Calculated properties

Formula	Space group	Case	Theory	Result
GaO	No. 187	(0001) face	HSE06, as a correction to r2SCAN+rVV10	HSE06 ionisation potential (IP) 7.48 eV; electron affinity (EA) from the HSE06 hybrid functional 5.35 eV
CuAl2Cr3S8	R3m	-	r²SCAN	magnetic moment 0.00 μ_B/atom
TiHgTeO<sub>6</sub>	No. 149	-	G0W0 from r2SCAN	calculated G₀W₀ gap 3.06 eV
LiTb4Ni	Cmc21, orthorhombic	-	r²SCAN	ρ 7.42 g/cc; DOS at the Fermi level 0.71 per eV per atom
SrLaCdNbO6	P21	(100) surface	r²SCAN	valence band maximum below the vacuum level 5.92 eV
Y2C3Te	C2/m	-	r2SCAN+rVV10	ρ 4.90 g/cc; formation energy ΔE<sub>cp</sub> relative to the most competing phases 138 meV/atom; E<sub>coh</sub> per atom 6.39 eV per atom
Y<sub>2</sub>Se<sub>3</sub>	No. 62	-	the study of doping limits (r2SCAN+rVV10, against HSE06's band edges)	Fermi-level limit for hole doping, measured upward from the top of the valence band -0.16 eV; n-type doping limit below the CBM -1.31 eV
(NO2)8Cu(PF6)7F6	Cmmm	-	HSE06+D3	magnetic moment 0.00 μ_B/atom
Ta<sub>2</sub>S	No. 123	-	r2SCAN+rVV10	magnetic moment 0.00 μ_B/atom
WF<sub>4</sub>	No. 71	-	r2SCAN+rVV10	atomic volume 12.8 Å³ per atom
ThScN<sub>2</sub>	No. 166	-	r²SCAN	atomic volume 14.4 Å³ per atom
CaYNiGa3	P-4m2	-	r²SCAN	shear modulus 42 GPa; Young's modulus 106 GPa